First-principles data

Task: estimate the PBEsol on HSE06 geometries result for a zinc-site vacancy in wurtzite ZnO [#186] (charge -1, spin 1/2, about Cs symmetry, nucleus: Zn with 4 O at 1.94 to 2.00 Å, 2.0 Å from the atom with the most spin, mean of 2 alike) (remark: the isotropic part lacks core polarization).
Answer: isotropic ⁶⁷Zn hyperfine coupling a -13.0 MHz and axial ⁶⁷Zn hyperfine coupling b (A∥ = a + 2b) -1.78 MHz

Task: estimate the RPBE//rev-vdW-DF2 result for Ru(acac) adsorbed on Ru(10-15) (acac: acetylacetonate) (remark: the same calculation in rev-vdW-DF2 missed its lab check).
Answer: formation energy (against Ru(s), CH4(g), H2O(g) and H2(g)) 5.77 eV

Q: What does HSE06 give for N_Se in free-standing monolayer InSe (remark: such sites, shapes and spins missed their lab check)?
A: The net spin moment (charge -1) is 0.0 μB, the distance from the N atom to its nearest neighbour, In (charge -1) is 2.10 Å and the Bader charge of the N atom (charge -1) is -1.45 e.

Q: What does r2SCAN+rVV10 give for a Pca2_1 Hf0.5Zr0.5O2 (011) slab in vacuum (8 cation layers) ([001] polar axis, layer-by-layer Hf/Zr ordering, in-plane lattice vectors relaxed, as-cut reference areas, adsorbate-free, faces assigned by as-cut polarity) (remark: this method missed its lab check; the film left that phase as it relaxed, and what it became depends on the search)?
A: The change from the bulk in the spacing between cation layers 7 and 8 (counted from the polarization's positive face) is -38.5 %.